DFT-r2SCAN run on tetragonal La₂Pd₄CuSn₃ [P4̄m2] finished: average Bader volume per La atom = 23.2 Å3, average Bader volume per Pd atom = 22.3 Å3, average Bader volume per Cu atom = 16.0 Å3, average Bader volume per Sn atom = 22.1 Å3
DFT-r2SCAN run on tetragonal RhPdGaAl [P4mm] finished: average Bader volume per Rh atom = 19.4 Å3, average Bader volume per Pd atom = 18.8 Å3, average Bader volume per Ga atom = 11.7 Å3, average Bader volume per Al atom = 5.6 Å3
r2SCAN+rVV10 run on orthorhombic K₂LiCaI₅ [Cmc2₁] finished: average Bader volume per K atom = 23.0 Å3, average Bader volume per Li atom = 4.1 Å3, average Bader volume per Ca atom = 14.7 Å3, average Bader volume per I atom = 55.0 Å3
DFT-r2SCAN run on La6Mg23P [Fm-3m] finished: average Bader volume per La atom = 29.0 Å3, average Bader volume per Mg atom = 25.1 Å3, average Bader volume per P atom = 31.4 Å3